First-principles data

Formula  Symmetry  System  Theory  Average nearest-neighbor outward relaxation at the defect site [angstrom]  Largest atomic shift in the host crystal [angstrom]
Ga3PSb2  P3m1  neutral P vacancy, 24-atom cell  GGA-PBEsol  -0.524  1.992
Ta2O5  Pbam  neutral O vacancy (site 2 of 3), 28-atom cell  GGA-PBE  0.821  1.248
cinnabar-type HgO  -  V_O⁰ center, 24-atom supercell at -0.75% (0001) epitaxial strain  PBE+D3(BJ)  -0.300  0.335
ordered Mg₀.₅Zn₀.₅O  R3̄m  V_Mg⁰ center, calculated in a cell of 64 atoms  GGA-PBEsol  0.170  0.171
Sc3In2N5  R-3m  neutral N vacancy (site 3 of 3), 30-atom cell  GGA-PBE  0.100  0.105
TiTaRu2  P4/mmm  neutral Ta vacancy, 32-atom cell  GGA-PBEsol  -0.052  0.108
NbMoAlC  P6̄m2  V_Mo⁰ center, calculated in a cell of 32 atoms  GGA-PBE  -0.052  0.080
rock salt ZrN  Fm3̄m  V_Zr⁰ center, calculated in a cell of 32 atoms  GGA-PBEsol  0.061  0.061
Rb₂Hf₂O₅  P4/mmm  V_Rb⁰ center (20-fold site), calculated in a cell of 36 atoms  GGA-PBEsol  0.000  0.095
SrHfRu₂Si₂  P4mm  Ru_Hf⁰ center, calculated in a cell of 24 atoms  GGA-PBE  -0.046  0.279
defect chalcopyrite CdGa2Se4  I-4  neutral Se vacancy, under +3% of biaxial strain in the (001) plane, 35-atom cell  GGA-PBEsol  -0.132  0.644
Hf2Ta3NbC6  Pm  neutral Hf-on-Ta antisite (site 3 of 3), 24-atom cell  r²SCAN  0.032  0.034
Ga₅AlP₆  P3m1  P_Ga⁰ center (site 2 of 5), calculated in a cell of 36 atoms  GGA-PBE  0.042  0.084
Mg₄AlSb  R3̄m  V_Sb⁰ center, calculated in a cell of 24 atoms  GGA-PBEsol  -0.196  0.292
AuCuO  Cmme  V_O⁰ center, calculated in a cell of 24 atoms  GGA-PBE  -0.356  0.476
ordered Ge₀.₁₂₅Si₀.₈₇₅  R3m  V_Si⁰ center (site 3 of 7), calculated in a cell of 32 atoms  GGA-PBEsol  -0.167  0.310
La2CuO4  Cmce  neutral O vacancy (5-fold site), 28-atom cell  GGA-PBE  0.083  1.169
ordered Hf₀.₂₅Zr₀.₅Ti₀.₂₅O₂  C222  V_O⁰ center (next to 1 Ti and 2 Zr), calculated in a cell of 36 atoms  r²SCAN  -0.018  0.101
ordered Sn₀.₅Ge₀.₅S₁.₅Se₀.₅  C2/m  V_S⁰ center (next to 2 Ge and 1 Sn), calculated in a cell of 24 atoms  LDA  0.097  0.738
ordered AlSb₀.₇₅P₀.₂₅  P4̄2m  V_Al⁰ center, 32-atom supercell at -1% (001) epitaxial strain  GGA-PBEsol  -0.303  0.476
ordered CdSnAs₀.₅P₁.₅  C2  V_As⁰ center, calculated in a cell of 32 atoms  r²SCAN  0.003  0.367
TiPt₈  I4/mmm  V_Pt⁰ center (next to 10 Pt and 2 Ti), calculated in a cell of 27 atoms  GGA-PBE  -0.061  0.103
ordered In₀.₇₅Ga₀.₂₅As  P4̄3m  V_Ga⁰ center, calculated in a cell of 32 atoms  GGA-PBE  -0.258  0.258
ordered Zr₀.₅Ti₀.₅N  R3̄m  Ti_Zr⁰ center, calculated in a cell of 32 atoms  GGA-PBE  -0.058  0.064
GaB2As3  P3m1  neutral B-on-As antisite (site 5 of 6), 36-atom cell  r²SCAN  -0.319  0.518
CaMg2  P63/mmc  neutral Mg-on-Ca antisite, 36-atom cell  r²SCAN  -0.034  0.077
Ga₂AlP₂As  P3m1  V_P⁰ center (next to 1 Al and 3 Ga), calculated in a cell of 24 atoms  GGA-PBEsol  -0.160  0.483
AlBNAs  P1  V_Al⁰ center, calculated in a cell of 36 atoms  GGA-PBEsol  0.081  1.372
In₃Al₃As₅Sb  Cm  V_Al⁰ center (site 2 of 3), calculated in a cell of 36 atoms  GGA-PBE  -0.263  0.439
TiHfCN  R3m  V_Ti⁰ center, calculated in a cell of 28 atoms  r²SCAN  0.118  0.135
ZnCdTi2O6  R3  neutral Zn-on-Cd antisite, 40-atom cell  r²SCAN  -0.109  0.154
Fe3CoNi8  P2/m  neutral Fe vacancy (next to 2 Co and 10 Ni), 24-atom cell  LDA  -0.021  0.034